β-MnNi(211) by DFT (r2SCAN) → work function 4.23 eV
PdRuTe₄(010) (space group No. 14) by r²SCAN+rVV10 → work function 4.64 eV
Ti3O (space group P-31c), (11-24) surface by DFT (r2SCAN) → work function 3.47 eV
ScGa₃Al₂(10-10) (space group No. 164) by DFT (r2SCAN) → work function 4.01 eV
antiperovskite La₃InO(111) (space group No. 221) by DFT (r2SCAN) → work function 3.15 eV
HfCoAuZn(001) (space group No. 119) by DFT (r2SCAN) → work function 3.83 eV
Hf5N4 (space group I4/m), (001) surface by DFT (r2SCAN) → work function 2.69 eV
Ir6BeGa4Al (space group P21), (102) surface by DFT (r2SCAN) → work function 4.86 eV
Co2Rh (space group C2/m), (001) surface by DFT (r2SCAN) → work function 4.52 eV
V3O (space group P21/m), (101) surface by DFT (r2SCAN) → work function 3.88 eV
ZrAs₂(112) (space group No. 140) by DFT (r2SCAN) → work function 4.50 eV
Na₂Th₃Ge₃(0001) (space group No. 193) by r²SCAN+rVV10 → work function 2.64 eV
MgTaAs₂(10-10) (space group No. 194) by DFT (r2SCAN) → work function 4.51 eV
Zr2N (space group I41/amd), (001) surface by DFT (r2SCAN) → work function 3.26 eV
Zr4Pt13Au3 (space group C2/m), (001) surface by DFT (r2SCAN) → work function 5.01 eV
ScNiRh₂B(101) (space group No. 123), spin-restricted by DFT (r2SCAN) → work function 4.06 eV
Yb3SiO (space group Pnma), (001) surface by r²SCAN+rVV10 → work function 2.63 eV
CsRbPdGe2 (space group Pmma), (101) surface by r²SCAN+rVV10 → work function 1.73 eV
NaY₂S₃(131) (space group No. 12) by DFT (r2SCAN) → work function 2.36 eV
Cu3Au-type Pt₃Sn(211) by DFT (PBEsol) → work function 5.03 eV
Fe3Pt (space group Pm-3n), (321) surface by r²SCAN+rVV10 → work function 4.33 eV
Ni₅AlGe(102) (space group No. 123) by DFT (r2SCAN) → work function 4.54 eV
HfMoSi(210) (space group No. 62) by DFT (r2SCAN) → work function 4.42 eV
Li2PdAl (space group P42/mmc), (101) surface by DFT (r2SCAN) → work function 3.05 eV
Zr3C (space group P-3m1), (01-11) surface by r²SCAN+rVV10 → work function 3.50 eV
Hf4N5 (space group R-3m), (0001) surface by DFT (r2SCAN) → work function 5.32 eV
Sc₃WRe₅(031) (space group No. 74) by DFT (r2SCAN) → work function 2.95 eV
YNi₄Si(221) (space group No. 65), spin-restricted by DFT (r2SCAN) → work function 3.95 eV
Hf₃SnN₂(10-12) (space group No. 194) by DFT (r2SCAN) → work function 3.57 eV
Mg₄W₁₃Ru₁₂(100) (space group No. 217) by DFT (r2SCAN) → work function 4.41 eV
LaMoB4 (space group Pbam), (010) surface by DFT (r2SCAN) → work function 3.27 eV
Ag₄ScSn₃Te₈(01-12) (space group No. 166) by DFT (r2SCAN) → work function 5.10 eV